Simulation summary

With r2SCAN with HSE06 band edges, we obtain for Sr on Ba's site in orthorhombic BaF2 in Pnma (remark: further charges may be stable) an emission width at 300 K (electron capture at charge +1) of 0.99 eV.